DFT results

amorphous SiO2 with a surface OH density of 4.1 nm⁻², reaction O-H* + Si2Cl6 → O-SiCl3* + SiHCl3 (first ligand exchange; SiCl3 = trichlorosilyl), 1.45 nm² cell by RPBE//r²SCAN+rVV10 (remark: r2SCAN+rVV10 missed its lab check on barriers; a lower path may exist; one patch of a glass that a learned potential made) → E_act (adsorbed reactants → TS) 1.58 eV, barrier height measured from the separated reactants 2.06 eV, reverse barrier from the adsorbed products 2.67 eV, overall barrier height including desorption, max(E_j − E_i) over all states i and later states j 2.06 eV